Simulation summary

| Formula | Symmetry | Case | Functional | Remark | Result |
|---|---|---|---|---|---|
| PbPdF4 | I4/mcm | neutral Pd vacancy, 24-atom cell, from the pure elements | r²SCAN | - | ΔE_f 1.47 eV |
| La5Zn2Te | I4/mcm | neutral Zn_Te center, 32-atom supercell | r²SCAN | - | average nearest-neighbor outward relaxation at the defect site -0.087 Å; largest atomic shift in the host crystal 0.246 Å |
| beta-Pu2O3 | - | neutral v_O center (4-fold site), 30-atom supercell, O-rich conditions | SevenNet-l3i5 (machine-learned potential) | - | ΔE_f 4.72 eV |
| GaBN2 | P3m1 | - | GGA-PBEsol | - | largest normal-mode wavenumber at the simulation cell's Brillouin-zone center 1050 cm^-1 |
| D022 Pd3In | - | Au_Pd center (site 1 of 2), 1 of 24 replaced | GGA-PBEsol | - | substitutional energy 0.04 eV |
| Co8Si | I4/mmm | Fe_Co center (next to 11 Co and 1 Si), 1 of 24 replaced | GGA-PBEsol | - | density of states within about 0.4 eV of the Fermi energy 1.143 states/eV per atom; degree of spin polarisation around E_F -43.01 %; M_tot per cell 33.31 μB; maximum spin magnetic moment on a single atom 2.238 μB |
| MgAgInSe3 | Cm | - | HSE | - | mean atomic volume 27.6 A^3/atom |
| Tl2HfSe3 | P21/m | (010) surface, 7.9 Å film | HISS | - | computed minimum vertical band gap 2.939 eV |
| ZnGePAs | Cc | (010) face, thickness t = 3.9 Å | WC | - | E_vac − E_CBM 4.40 eV |
| Rb2CdZn2S4 | C2/m | (010) face, thickness t = 5.8 Å | r²SCAN+D4 | - | ionization potential (IP) 3.80 eV |
| CuSn2Sb3 | Cc | Ga_Sn center (site 2 of 2), 1 of 12 replaced | LDA | - | density of states within about 0.4 eV of the Fermi energy 0.194 states/eV per atom |
| RhAsP | P21 | (100) face, thickness t = 16.2 Å | HSE12 | - | ionization potential (IP) 5.55 eV |
| BaMn2As2O | P4/mmm | neutral As-on-Mn antisite, 24-atom cell | HSE | - | density of states within about 0.4 eV of the Fermi energy 0.284 states/eV per atom; degree of spin polarisation around E_F 14.79 %; M_tot per cell 4.654 μB; maximum spin magnetic moment on a single atom 3.916 μB |
| MgTi4InC2 | P-6m2 | Pb_Mg center, 1 of 4 replaced | HSE | doubtful: it includes the strain energy of another functional's geometry | substitutional energy -1.41 eV |
| YMn4Si2 | Cmmm | - | r²SCAN+rVV10 | - | density of states within about 0.2 eV of the Fermi energy 0.610 states/eV per atom |
| Y5PtAu4 | P4/mmm | (101) face, thickness t = 6.9 Å | GGA-PBEsol | - | surface formation energy 1.33 J/m2 |
| CoNi | P-6m2 | (11-20) face, thickness t = 3.7 Å | BEEF-vdW | doubtful: it includes the strain energy of another functional's geometry | surface formation energy 2.43 J/m2 |
| Sr2CaIn2As4 | P-1 | neutral In_As center (next to 1 Ca, 3 In and 3 Sr), 36-atom simulation cell, with respect to the elemental phases | HSE | doubtful: it includes the strain energy of another functional's geometry | ΔE_f 2.15 eV |
| Ba3YNb2O9 | P-3m1 | neutral Y_i center, 30-atom supercell | GGA-PBEsol | - | largest atomic shift in the host crystal 1.117 Å |
| Rb2AgTaS4 | Fddd | - | LDA | doubtful: it includes the strain energy of another functional's geometry | formation energy per atom -1.17 eV per atom |
| MoCuAl4 | P4/mmm | (101) face, thickness t = 16.9 Å | HSE | - | work function 4.31 eV |
| La2Rh4ZnGe3 | C222 | As_Ge center (4-fold site), 1 of 9 replaced | rev-vdW-DF2 | doubtful: it includes the strain energy of another functional's geometry | substitutional energy -0.39 eV |
| Ti2TaW2Mo4 | C2/m | (001) face, thickness t = 13.4 Å | r²SCAN+rVV10+SOC | - | density of states within about 0.2 eV of the Fermi energy 0.864 states/eV per atom |
| V6MnIn | Pm-3 | Zn_Mn center, 1 of 4 replaced | SOGGA11 | doubtful: it includes the strain energy of another functional's geometry | substitutional energy 0.25 eV |